Computed values

DFT (PBEsol) gives V$_5$Pd (C2/m, No. 12) a density of states within about 0.2 eV of the Fermi level of 0.915 states/eV per atom, a shear modulus (Hill average) of 71.97 GPa, a Young's modulus (Hill average) of 193.6 GPa, a Poisson's ratio (Hill average) of 0.345, a longitudinal speed of sound in a polycrystal of 6.332 km/s and a transverse speed of sound in a polycrystal of 3.079 km/s.
DFT (r2SCAN) predicts that BaScAs (P4/nmm) has a density of states within about 0.2 eV of the Fermi level of 0.830 states/eV per atom.